PET-MAD, in a cluster expansion on structures that the potential relaxed and DFT didn't gives tetragonal BiSrBa [I4/mmm, No. 139] (pair: Ba Sr) a disordering temperature by a learned potential's cluster expansion of 1300 K, a share of antisites at 1000 K by a learned potential's cluster expansion of 13.1 % and an ordering energy by a learned potential's cluster expansion of 50 meV per atom. PET-MAD, in a cluster expansion on structures that the potential relaxed and DFT didn't predicts that Bi2SnTe4 [R-3m] (pair: Bi Sn) has a disordering temperature by a learned potential's cluster expansion of 370 K, a temperature of full disorder by a learned potential's cluster expansion of 1410 K, a share of antisites at 1000 K by a learned potential's cluster expansion of 57.1 % and an ordering energy by a learned potential's cluster expansion of 10 meV per atom. PET-MAD, in a cluster expansion on structures that the potential relaxed and DFT didn't predicts that trigonal BiLi2Se2Br [P-3m1, No. 164] (pair: Br Se) has a disordering temperature by a learned potential's cluster expansion of 3330 K, a share of antisites at 1000 K by a learned potential's cluster expansion of 2.0 % and an ordering energy by a learned potential's cluster expansion of 104 meV per atom. PET-MAD, in a cluster expansion on structures that the potential relaxed and DFT didn't gives tetragonal Bi3ScLa2Te2 [I4/mmm, No. 139] (pair: Bi Te) a disordering temperature by a learned potential's cluster expansion of 2462 K, a share of antisites at 1000 K by a learned potential's cluster expansion of 13 % and an ordering energy by a learned potential's cluster expansion of 124 meV per atom.